Simulation summary

crystal  system  method  remark  result
Mg-substituted ZnO in the layered hexagonal phase, kept flat, with Mg at 33.3% cation-site occupancy  in-plane lattice fixed to that of wurtzite (0001) at -3% biaxial strain, one Zn$_{32}$Mg$_{16}$O$_{48}$ special quasirandom structure  DFT (r2SCAN)  the same calculation in HSE06 missed its lab check  theoretical E$_{gap}$ (counting any defect levels) 1.86 eV
anatase TiO2 with 1 Sc for Ti and 1 Sb for Ti in 8 formula units  lowest arrangement found, stress-free, space group Cm  DFT (PBEsol)  not checked against measurements  theoretical E$_{gap}$ 2.24 eV
Ti-doped orthorhombic Pbcn Hf$_{0.5}$Zr$_{0.5}$O$_2$ with 6.25% of cation sites doped  epitaxially strained to the (001) plane of the polar phase at -3% biaxial strain, in its own lowest-energy orientation, single Hf$_{15}$Zr$_{15}$Ti$_2$O$_{64}$ SQS  r2SCAN+rVV10  not checked against measurements  theoretical E$_{gap}$ (counting any defect levels) 4.01 eV
zinc blende Al0.67Sc0.33N with Ca on 4.17% of the cation sites and O on 4.17% of the anion sites  stress-free, one quasi-random Al30Sc16Ca2N46O2 cell  HSE06 on r2SCAN+rVV10 geometries  this method missed its lab check  theoretical E$_{gap}$ (counting any defect levels) 3.54 eV
t-Hf$_{0.5}$Zr$_{0.5}$O$_2$:Sr (P42/nmc) with 9.38% Sr on the cation sublattice and 4.69% charge-compensating V_O on the O sublattice  fully relaxed, single Zr$_{15}$Hf$_{14}$Sr$_3$O$_{61}$ SQS  HSE06 on r2SCAN+rVV10 geometries  not checked against measurements; the tetragonal cell is distorted, and is tetragonal only on average; nearer to cubic than to tetragonal  theoretical E$_{gap}$ (counting any defect levels) 5.45 eV
180° (100) wall between ferroelectric domains of Pca21 orthorhombic ZrO$_2$  biaxially strained by -3% across the polar direction, tetragonal pattern kept, polar layers in register  r2SCAN+rVV10  not checked against measurements  theoretical E$_{gap}$ (of a single domain, on the supercell's k-mesh) 4.29 eV; theoretical E$_{gap}$ (with the walls, on the supercell's k-mesh) 4.27 eV; ΔE$_v$ (relative to single domain) 0.03 eV; conduction band edge relative to a single domain's 0.02 eV
rhombohedral-stacked bilayer BN (Ab Bc from bottom to top)  8 GPa out-of-plane compression, bottom-to-top site notation, anions capitalized  HSE06 on r2SCAN+rVV10 geometries  not checked against measurements  theoretical E$_{gap}$ 5.67 eV
0°-aligned MoS$_2$/MoS$_2$ bilayer (bottom layer AbA, top layer BcB)  4 GPa out-of-plane compression, bottom-to-top site notation, anions capitalized  HSE06 on r2SCAN+rVV10 geometries  not checked against measurements  theoretical E$_{gap}$ 1.35 eV
wurtzite AlN co-doped with Li (8.33% of cation sites) and V (8.33% of cation sites)  fully relaxed, single Al$_{40}$Li$_4$V$_4$N$_{48}$ SQS  r2SCAN+rVV10  the same calculation in HSE06 missed its lab check; only r2SCAN+rVV10 found the lowest electronic state  theoretical E$_{gap}$ (counting any defect levels) 0.01 eV
wurtzite AlN with Ca on 33.3% of the cation sites and V on 16.7% of the cation sites  stress-free, one quasi-random Al24Ca16V8N48 cell  hybrid DFT (HSE06)  this method missed its lab check  theoretical E$_{gap}$ (counting any defect levels) 1.97 eV
polar Pca2₁ ZrO$_2$ containing In on 6.25% of cation sites together with compensating O-site vacancies on 1.56% of O sites  (001) film, equibiaxial strain +2%, one SQS realization, cell contents Zr$_{30}$In$_2$O$_{63}$  HSE06 on r2SCAN+rVV10 geometries  not checked against measurements  theoretical E$_{gap}$ (counting any defect levels) 4.92 eV
tetragonal (P42/nmc) Hf$_{0.5}$Zr$_{0.5}$O$_2$ doped with 6.25 at.% Ti (cation basis)  fully relaxed, single Hf$_{15}$Zr$_{15}$Ti$_2$O$_{64}$ SQS  hybrid DFT (HSE06)  not checked against measurements; the tetragonal cell is distorted, and is tetragonal only on average  theoretical E$_{gap}$ (counting any defect levels) 5.24 eV